Crystal	Symmetry	Case	Method	Result
InBP$_2$	P3m1	Fe on the In site (site 1 of 2), 1/8 substitution	r²SCAN	lattice constant a 3.532 Å; mean distance from the doped site to its 4 nearest neighbours 2.094 Å; change in volume per atom -5.823 %
Hf$_3$Ru$_2$Pd	-	(101)-oriented film, roughly 12 Å in thickness, a {310} face of the cubic parent, outermost ruthenium substituted with osmium	GGA-PBEsol	work function 3.8 eV